Simulation summary

According to r2SCAN, ordered PtSe₀.₂₅S₀.₇₅(1 0 2) surface (I-42m) has a surface energy γ of 1.04 J m⁻². According to r2SCAN+rVV10, the (201) surface of Cs4Cd2GeSiTe8 (P-42m) has a surface energy γ of 0.34 J m⁻². At the r2SCAN level, ordered Ga₀.₂₅Al₀.₇₅As(0 0 1) surface (P-4m2) shows a surface energy γ of 0.96 J m⁻². At the PBEsol level, Pd₂Cu₂H₃(0 2 1) surface (Cmmm) shows a surface energy γ of 0.74 J m⁻². According to r2SCAN, AlGe₂Si₂As(11-21) surface (P3m1) (remark: may be polar) has a surface energy γ of 1.25 J m⁻². At the r2SCAN level, Ti₃InN(0 2 1) surface (Cmcm) shows a surface energy γ of 2.02 J m⁻². At the r2SCAN level, the (1 0 1) surface plane of TlP (thallium phosphide) (P2₁2₁2₁) shows a surface energy γ of 0.15 J m⁻². According to r2SCAN+rVV10, NbSi₂AsP₃(0001) surface (R3m) has a surface energy γ of 0.16 J m⁻². At the r2SCAN level, Al₃BS₆(1 0 1) surface (Pmn2₁) shows a surface energy γ of 0.39 J m⁻². According to r2SCAN, the (10-12) surface plane of MnSe (manganese selenide) (P6₃/mmc) (remark: perhaps lowered by a distortion) has a surface energy γ of 0.56 J m⁻². According to r2SCAN, CaZnO₂(01-12) surface (P3m1) has a surface energy γ of 1.01 J m⁻². At the r2SCAN level, TaOsP(2 1 0) surface (Pnma) shows a surface energy γ of 1.98 J m⁻². According to r2SCAN, CaZn₂(10-11) surface (P6₃/mmc) has a surface energy γ of 0.89 J m⁻². According to r2SCAN, the (001) surface of L10 NiPt (P4/mmm) has a surface energy γ of 2.37 J m⁻². At the r2SCAN+rVV10 level, ThMo₆Se₈(21-31) surface (R-3) (remark: perhaps lowered by a distortion) shows a surface energy γ of 0.99 J m⁻². According to r2SCAN+rVV10, ordered In₀.₅Ga₀.₃₇₅Al₀.₁₂₅(3 1 0) surface (I4/mmm) has a surface energy γ of 0.50 J m⁻². At the r2SCAN level, LaTmSc₂O₆(1 0 0) surface (Pmc2₁) shows a surface energy γ of 1.35 J m⁻². According to r2SCAN, AgAuZn₂(3 3 1) surface (Fm-3m) has a surface energy γ of 1.01 J m⁻². At the r2SCAN level, Sr₇Ag₃(10-11) surface (P6₃mc) shows a surface energy γ of 0.48 J m⁻². According to r2SCAN, ZrCuZn₂(1 1 0) surface (Fm-3m) has a surface energy γ of 1.28 J m⁻². According to r2SCAN, the (02-21) surface of Nb9Ge2Sb (P-3c1) has a surface energy γ of 2.06 J m⁻². According to r2SCAN, Zr₆N₅(0 1 0) surface (C2/m) has a surface energy γ of 1.62 J m⁻². At the r2SCAN+rVV10 level, the (011) surface of CuPd2O3 (Cccm) shows a surface energy γ of 1.70 J m⁻². At the r2SCAN level, the (11-20) surface of InN (R3m) shows a surface energy γ of 1.53 J m⁻².